Computed values

Formula & Space group & Case & Functional & Remark & Result \\
\hline
the intermediate in the aqueous cleavage of the Si-H bond of Si(OH)F2-H by water & - & 3 further explicit waters, in pure water, associative path; at this point: adduct & ωB97M-V/SMD//B3LYP-D4 & - & WBI of the Si–H bond to the leaving group 0.82; IAO atomic charge at the Si centre 1.74 e; IAO atomic charge on the departing H atom -0.24 e \\
aqueous equilibrium [Sc(H2O)7]³⁺ ⇌ [Sc(OH)(H2O)5]²⁺ + H2O + H⁺ & - & - & PBE0-D3(BJ)/SMD//B3LYP-D4 with 12 explicit outer waters & the same calculation in ωB97M-V/SMD missed its lab check; the method's mean absolute error on like measurements is 2.2 log units & acid ionization constant (pK_a) at 25 °C -0.9 \\
bare Si(100), with buckled dimers (p(2×2)) & - & N atom (bonded to 2 C and Sn, and to Si of the surface) of intact adsorbed Sn(NMe2)4, coverage 0.85 per nm² & PBEsol ΔSCF on r²SCAN+rVV10 geometries & not checked against measurements; at best metastable, as a reacted form is lower & ΔE$_B$(N 1s) vs. gas-phase Sn[N(CH3)2]4 (N bonded to 2 C and Sn) 1.15 eV \\
CoSn-type NiIn & - & - & DFT (PBEsol) & not checked against measurements & ħ²ω_p² (Drude, E ∥ a) 9.04 eV²; square of the intraband plasma energy along the c axis 60.0 eV² \\
bare RuAl(110) & - & surface Ru atom (bonded to 6 Al and 4 Ru, and to F of the adsorbate; level with the adsorbate-free surface's top heavy atom) beside adsorbed atomic F, coverage 1.00 per nm² & r²SCAN on r²SCAN+rVV10 geometries & - & Q$_{Bader}$ of Ru (ground state) -1.46 e; QTAIM charge of Ru in the presence of the core hole, including the hole's charge -1.34 e \\
gaseous VMe3 & - & name: trimethylvanadium & r²SCAN-D4//ωB97X-D3(BJ) & the singlet is spin-contaminated, so the true gap is probably about twice this & ΔE$_{elec}$(singlet − triplet) 0.34 eV \\
reactant complex of the gas-phase reaction Ru(C2H5)Cp(CO)2 + Si(OH)(NH2)3 → Ru(OSi(NH2)3)(C2H5)(CO)2 + CpH & - & singlet; second reactant: a molecular model of a silanol on nitride; surface modeled: silicon nitride & r²SCAN-D4//ωB97X-D3(BJ) & not checked against measurements & relative enthalpy at 298 K (vs. separated reactants) -26.2 kJ/mol \\
In-Ga-Zn oxide (amorphous, 2:2:1 metal atomic ratio) & - & Ga atom (with a share of the trapped electrons; neighbours O at 1.83, 1.93 and 2.08 Å; nearest metal In at 2.61 Å; 4.43 Å from the defect) at interstitial H (charge -1; as a hydroxyl; nearest metals Ga at 2.3 Å, In at 2.6 Å, In at 2.7 Å, Ga at 2.7 Å and In at 2.9 Å) & HSE06 ΔSCF on r²SCAN geometries & not checked against measurements; a learned potential made the glass; the structure isn't a minimum in HSE06; metals trap two of the electrons, and in HSE06 such forms are almost never as stable as charge +1; without the cell's charged background, about 0.2 eV higher per unit of positive charge & Ga 2p XPS binding energy shift vs. the mean over Ga atoms in the defect-free film -0.45 eV \\
C & Fd-3m & Zr on C's site, neutral, 1e20 defects/cm³ & r²SCAN + T-matrix and Boltzmann transport & this method missed its lab check & LTC at 300 K with the defect modelled solely by its mass difference ΔM 561 W/m·K; κ$_{lat}$ at 300 K with the defect modeled as a pure force-constant perturbation 684 W/m·K \\
an O vacancy near the interface of Al2O3 on Al0.25Ga0.75N(0001) & - & 4.8 Å into the amorphous Al2O3 from interface 1, the Ga face, (0001), of Al0.25Ga0.75N against Al2O3, total charge +1, reaction: H in the O vacancy → the vacancy + H on a nearby anion & hybrid DFT (HSE06) & one path at one site in one model; not checked against measurements & E$_a$ (forward) 2.39 eV; reverse activation energy 0.74 eV; total-energy change from initial to final state 1.64 eV \\
gaseous InMe(dmae) & - & name: (2-dimethylaminoethoxo)(methyl)indium & binary-encounter-Bethe (BEB) theory on Hartree-Fock orbitals with an ωB97M-V threshold & not checked against measurements & 50 eV total electron ionisation (EI) cross-section 19.1 Å²; 70 eV total electron ionisation (EI) cross-section 20.6 Å²; 100 eV total electron ionisation (EI) cross-section 20.3 Å²; 200 eV total electron ionisation (EI) cross-section 16.6 Å²; 500 eV total electron ionisation (EI) cross-section 10.0 Å²; 1000 eV total electron ionisation (EI) cross-section 6.16 Å² \\
reaction Al(CH3)(Cp)* → Al(CH3)* + (Cp)* on Al/Co-terminated CoAl(110) & - & - & optB88-vdW//rev-vdW-DF2 & this method puts whole depositions too far uphill & reaction energy with each species adsorbed separately 0.10 eV \\
amorphous In-Zn oxide (In:Zn = 5:1) & - & O atom (bonded to 3 In; 3.66 Å from the defect) at an O vacancy holding one H (charge +1; as H on metal; the missing O was bonded to 4 In and 1 Zn; nearest metals Zn at 1.9 Å, In at 2.4 Å, In at 2.6 Å, In at 2.8 Å and In at 2.8 Å) & HSE06 on r²SCAN geometries & such values missed their lab check; a learned potential made the glass & C_Q (e²qQ/h) of ¹⁷O 5.97 MHz \\
Li$_3$Tl & Fm$\bar{3}$m & r2SCAN structure & r²SCAN with spin–orbit coupling & - & average carrier speed at the Fermi level 8.71 ×10⁵ m/s \\
bare Co(0001) slab & - & reaction [C4H9S]* + Ru(EtCp)2 → EtCp* + [C4H9S]Ru(EtCp) (Ru(EtCp)2 = bis(ethylcyclopentadienyl)ruthenium) at a full inhibitor layer of butanethiol (bound by BuSH → C4H9S* + ½ H2; 6.1 per nm²), less one molecule per cell,, 1.47 nm² cell & optB88-vdW//r²SCAN+rVV10 & not checked against measurements; a structure isn't fully relaxed; an inhibitor lifts off the surface, over an unknown barrier; from a constrained structure, not a true saddle & transition-state level, with the zero of energy at the separated reactants 2.96 eV; activation barrier from the adsorbed state 3.71 eV \\
α-aluminium oxide & - & interstitial Ru atom, net spin 1 μB at charge +3 and 0 μB at charge +2, in a metastable form at charge +3 & hybrid DFT (HSE06) & - & ΔQ in the one-dimensional configuration coordinate diagram (+3/+2) 0.97 amu^½ Å; ΔR$_{max}$ between charge states +3 and +2 0.08 Å \\
dissociation step B2* → 2B* on the Si-terminated t-MoSi$_2$(112) surface & - & - & harmonic transition-state theory on optB88-vdW//rev-vdW-DF2 & the same calculation in rev-vdW-DF2 missed its lab check on barriers; the surface itself rearranges; an adsorbed atom has sunk below the surface; the barrier may be far too high, as the path may not begin at the reactant's lowest pose; only an estimate, as no saddle converged & log10 of the reverse rate constant in s⁻¹ at 300 °C, per site at unit coverages 3.7 \\
amorphous In-Zn oxide (In:Zn = 2:1) & - & O atom (bonded to 2 In and 1 Zn at 1.93 to 2.24 Å), defect-free, quenched sample 2 & DFT (r2SCAN) & such values missed their lab check; a learned potential made the glass & C_Q (e²qQ/h) of ¹⁷O 5.30 MHz; electric field gradient asymmetry parameter 0.26 \\
electron-impact dissociative attachment of RuOBr$_3$ gas forming RuOBr$_2$ and Br⁻ & - & - & r²SCAN-D4//ωB97X-D3(BJ) & not checked against measurements; a ground state's spin is unsure & thermochemical onset at 0 K -1.02 eV \\
H-terminated Si$_{0.5}$Ge$_{0.5}$(100)-(2×1) (one H per dimer atom) & - & reaction Ge-H* + SiH4 → Ge-SiH3* + H2, 1.22 nm² cell & rev-vdW-DF2//r²SCAN+rVV10 & r2SCAN+rVV10 missed its lab check on barriers; one random arrangement of the alloy & activation barrier from the adsorbed state 1.79 eV; transition-state level, with the zero of energy at the separated reactants 1.59 eV \\
amorphous SiO$_2$ with 4.1 OH per 100 Å² of surface & - & (cyclopentadienyl)tris(dimethylamido)hafnium adsorbed on a full inhibitor layer of pivalic acid (bound by tBuCOOH + OH* → C5H9O2* + H2O; 2.8 per nm²), less one molecule per cell,, 1.45 nm² cell & r²SCAN+rVV10 & one patch of a glass that a learned potential made; the slab has a lower form & smallest adsorbate–inhibitor H–H separation 2.21 Å; z-position of the precursor Hf relative to the top heavy atom of the undisturbed layer -0.1 Å; net Bader charge on the adsorbed molecule 0.02 e \\
Mo(110) with half a monolayer of O adsorbed at three-fold hollows in a (2×1) pattern & - & C atom (in C2H6Al; bonded to 3 H and Al; one of 2 alike) of reacted AlMe3 (split into C2H6Al (on O) and CH3 (on Mo)), coverage 0.89 per nm² & r²SCAN+rVV10 & other products may be lower & distance from C to its nearest bonded H neighbour 1.09 Å; largest bonded C–H distance 1.10 Å; d_C-Al 1.95 Å; height along the surface normal, measured from the adsorbate-free slab's topmost heavy atom 2.6 Å \\
bare Ru(0001) slab & - & reaction [C5H6O2]H* + HfCl4 → [C5H6O2]HfCl3* + HCl at a full inhibitor layer of acetylacetone (enol) (bound by Hacac → C5H7O2* + ½ H2; 2.5 per nm²), 1.57 nm² cell, gas at 10 Pa & transition-state theory on optB88-vdW//r²SCAN+rVV10 & not checked against measurements; with estimated vibrations & base-10 logarithm of the unimolecular rate constant from the adsorbed state in s⁻¹ at 250 °C 0.7 \\
a-Si:H with 10 at.% H (H$_{12}$Si$_{108}$ model) & - & reaction Si-H + HF → Si-F + H2 of one molecule with one Si-H bond, at one 1.5 Å bond picked as typical, with the attacked Si bonded to H at 1.50, Si at 2.30, Si at 2.30 and Si at 2.36 Å, and the leaving H to 1 Si & rev-vdW-DF2 on r²SCAN+rVV10 geometries & barely checked against measurements; a learned potential made the glass; some cells of the glass have a lower form; probably about 0.2 eV too low, to judge by coupled cluster on molecules & E(TS) − E(free molecule) − E(empty glass) 1.12 eV \\